{"formula": "RuSe2", "sg": "Pnnm", "case": "-0.8% uniaxial strain along [010]", "xc": "GW (G₀W₀@PBE)", "calculated minimum vertical band gap [eV]": 1.173}